Computed values

When Ag6InSi (space group P4/mmm) (+1% biaxial strain in the (001) plane) is calculated with PBEsol, the density of states within about 0.2 eV of the Fermi level is 0.294 states/eV per atom, the energy relative to the unstrained cell is 0.645 meV/atom and the mean in-plane stress, positive in tension is 0.929 GPa. We ran PBEsol on a sheet of HfZrTaSe6 (-0.75% biaxial strain in its plane) and found that its density of states within about 0.2 eV of the Fermi level is 0.326 states/eV per atom, its energy relative to the unstrained cell is 1.217 meV/atom and its mean in-plane stress, positive in tension is -0.712 N/m.